compound & space group & method & reflectance (450 nm) [%] & reflectance (550 nm) [%] & reflectance (633 nm) [%] & reflectance (650 nm) [%] \\
\hline
Ca$_5$MgZn$_4$ & P4/mmm & r2SCAN & 57 & 56 & 59 & 58 \\